According to PBE, GeSi3C3Sn (space group P3m1, No. 156) has a lattice constant a of 3.385 Å, a lattice constant c of 11.51 Å, a density of 4.529 g/cm^3 and an average nearest-neighbour interatomic distance of 2.003 Å. At the r²SCAN level, In2Ga5As7 (space group P1, No. 1) ((100) in-plane biaxial strain of +2.4%) shows a strain energy of 11.47 meV per atom and a ⟨σ∥⟩ (tension positive) of 3.095 GPa. At the PBEsol level, Ge2SiN4 (space group Cc, No. 9) shows a volume of 10.7 Å³/atom. According to PET-MAD-S 1.6 (machine-learned potential), Ti4CN (space group I-4m2, No. 119) ((001) in-plane biaxial strain of +1%) has a volume of 13.1 Å³/atom.